Calculated properties

PBEsol predicts that a neutral titanium vacancy in trigonal Zr2TiN3 in P-3m1 (24-atom host supercell) has an average outward displacement of the defect's nearest neighbors of 0.100 Å and a maximum host-atom displacement of 0.100 Å.